| compound | symmetry | functional | remark | alloy formation enthalpy from the Ama2 parent compounds SiGe and SiC [meV atom⁻¹] |
|---|---|---|---|---|
| Si4Ge3C | Pm | DFT (LDA) | doubtful: it includes the strain energy of another functional's geometry | 92.48 |